Calculated properties

At the DFT-PBE level, AlGa2PAs2(100) surface (I-4m2) (d_slab = 5.9 Å) (remark: doubtful: it includes the strain energy of another functional's geometry) shows a surface energy per unit area of 0.7 J/m^2.
According to DFT-r2SCAN, orthorhombic BaCl2(001) surface (d_slab = 14.0 Å) has a surface energy per unit area of 0.3 J/m^2.